Calculated properties

optB86b-vdW gives 1T-TiTe2 a formation energy of -0.71 eV per atom. In experiments on it, the formation enthalpy is -50.9 kcal/mol.
r2SCAN meta-GGA predicts that the (101) surface plane of HfPo2O6 [Immm, orthorhombic] has an ionization potential of 6.42 eV.
HSE06 hybrid DFT predicts that CdAg2GeTe2Se2 [C2, monoclinic] has a calculated least direct gap of 0.79 eV.
r2SCAN, Reuss's bound at 300 K gives In2Th3Y [Fmm2, orthorhombic] a Reuss bulk modulus at 300 K by r2SCAN of 59.3 GPa.